Simulation summary

crystal, system, theory, remark, result
a-InGaZnO4, "Zn atom (bonded to 4 O; 2.33 Å from the defect) at interstitial H (charge -1; as a hydroxyl; nearest metals Ga at 2.2 Å, Zn at 2.3 Å, Ga at 2.7 Å, Ga at 2.7 Å and In at 3.0 Å)", HSE06 on r2SCAN geometries, "such values missed their lab check; a learned potential made the glass; metals trap two of the electrons, and in HSE06 such forms are almost never as stable as charge +1", electric quadrupole interaction constant C_Q(⁶⁷Zn) 21.1 MHz
amorphous In-Ga-Zn oxide (In:Ga:Zn = 1:1:4), "Zn atom (bonded to 3 O and 1 H; to 4 O without the defect; 1.72 Å from the defect) at an O vacancy holding one H (charge -1; as H on metal; the missing O was bonded to 1 In and 2 Zn; nearest metals Zn at 1.9 Å, Zn at 1.9 Å, In at 2.5 Å, Zn at 3.0 Å and Ga at 3.1 Å)", HSE06 on r2SCAN geometries, "such values missed their lab check; a learned potential made the glass; metals trap two of the electrons, and in HSE06 such forms are almost never as stable as charge +1; includes a lasting rearrangement of the glass; the sign means little, as η is near 1", electric quadrupole interaction constant C_Q(⁶⁷Zn) 15.1 MHz
amorphous In-Zn mixed oxide with a molar In-to-Zn ratio of 1:5, "Zn atom (bonded to 4 O; 3.63 Å from the defect) at interstitial H (charge -1; as a hydroxyl; nearest metals Zn at 2.3 Å, Zn at 2.3 Å, Zn at 2.6 Å, Zn at 2.7 Å and Zn at 2.9 Å)", HSE06 on r2SCAN geometries, "such values missed their lab check; a learned potential made the glass; it may ionize in a larger cell; metals trap two of the electrons, and in HSE06 such forms are almost never as stable as charge +1", electric quadrupole interaction constant C_Q(⁶⁷Zn) 19.8 MHz
amorphous In-Zn mixed oxide with a molar In-to-Zn ratio of 1:3, "Zn atom (bonded to 4 O at 1.87 to 2.09 Å), melt-quench model no. 1, without defects", LAK on r2SCAN geometries, "such values missed their lab check; a learned potential made the glass; the sign means little, as η is near 1", electric quadrupole interaction constant C_Q(⁶⁷Zn) 21.3 MHz
a-InGaZnO (In:Ga:Zn = 1:1:2), "Zn atom (bonded to 3 O; to 4 O without the defect; 3.72 Å from the defect) at an O vacancy holding one H (charge -1; as H on metal; the missing O was bonded to 3 In and 1 Zn; nearest metals Zn at 1.9 Å, In at 2.2 Å, In at 2.6 Å, In at 3.1 Å and Zn at 3.7 Å)", r²SCAN, "such values missed their lab check; a learned potential made the glass; metals trap two of the electrons, and in HSE06 such forms are almost never as stable as charge +1; includes a lasting rearrangement of the glass", electric quadrupole interaction constant C_Q(⁶⁷Zn) 42.4 MHz; asymmetry parameter η of the electric field gradient tensor 0.63
a-InGaZnO (In:Ga:Zn = 4:2:3), "Zn atom (neighbours O at 1.91, 1.99, 2.00 and 2.03 Å; nearest metal Zn at 2.76 Å; 2.0 Å from the defect) at an O vacancy (charge +2; the missing O was bonded to 2 In, 1 Ga and 1 Zn; nearest metals Zn at 2.0 Å, In at 2.3 Å, In at 2.4 Å, Ga at 2.5 Å and Ga at 2.7 Å)", LAK on r2SCAN geometries, such values missed their lab check; a learned potential made the glass, electric quadrupole interaction constant C_Q(⁶⁷Zn) 37.1 MHz; asymmetry parameter η of the electric field gradient tensor 0.39
amorphous In-Ga-Zn oxide (In:Ga:Zn = 2:3:1), "Zn atom (bonded to 6 O; 3.32 Å from the defect) at interstitial H (charge -1; as H on metal; nearest metals Zn at 1.6 Å, Ga at 2.6 Å, Ga at 2.7 Å, Ga at 3.1 Å and Ga at 3.1 Å)", r²SCAN, such values missed their lab check; a learned potential made the glass; usually not the lowest form at this charge, electric quadrupole interaction constant C_Q(⁶⁷Zn) 22.7 MHz; asymmetry parameter η of the electric field gradient tensor 0.48